Calculated properties

- TiO2(B) (space group C2/m), no spin: DFT-r2SCAN density ρ 3.72 g/cm³, cohesive energy of the solid 6.78 eV per atom; vs lab value: TiO2 (TiO2(B), monoclinic, C2/m): density = 3.73 g/cm³; TiO2 (phase not stated): cohesive energy = 1913 kJ/mol (atomisation enthalpy at 298 K)
- Ti3Ta2Fe10Sn5 (space group I4/mmm): DFT-r2SCAN magnetic moment per atom 0.00 μB/atom
- Ta4N (space group P21/c): DFT-r2SCAN density ρ 15.78 g/cm³, formation energy ΔEcp relative to the most competing phases 10 meV atom⁻¹, cohesive energy of the solid 7.94 eV per atom, electronic DOS g(EF) 0.40 per eV per atom
- Sc3InSe6 (space group P2): r2SCAN+rVV10 density ρ 4.93 g/cm³, formation energy ΔEcp relative to the most competing phases 13 meV atom⁻¹, cohesive energy of the solid 4.79 eV per atom
- BaMgSn2Se6 (space group P21/c): DFT-r2SCAN V/N 27.4 Å^3/atom
- Ti2MnC2H (space group P4/nmm), double counting: fixed, bands: r2scan, kelvin: 600: r2SCAN+DMFT at 600 K with a fixed double counting, paramagnetic DMFT-calculated electronic gap of the paramagnet 0.0 eV, largest long-time local moment (z component, paramagnetic DMFT) 2.43 μ_B, highest DMFT-calculated instantaneous local moment along the quantization axis 2.95 μ_B
- GdBrCl (space group P63mc): r2SCAN+rVV10 V/N 27.9 Å^3/atom
- Bi2SbSe5 (space group P-3m1): r2SCAN+rVV10 V/N 27.9 Å^3/atom